First-principles data

trigonal InSiS$_3$ [P$\bar{3}$1m, no. 162], -1% (0001) biaxial strain by HSE06+D3 => lattice strain Δd/d$_0$ of the (0001) planes 0.532 %
tetragonal CaPtSiGe$_2$ [I4mm, no. 107], +2.4% (110) biaxial strain by PET-OMat-S (machine-learned potential) => E$_{strained}$ − E$_{unstrained}$ 7.536 meV per atom, average in-plane normal stress (+ tensile, − compressive) 2.552 GPa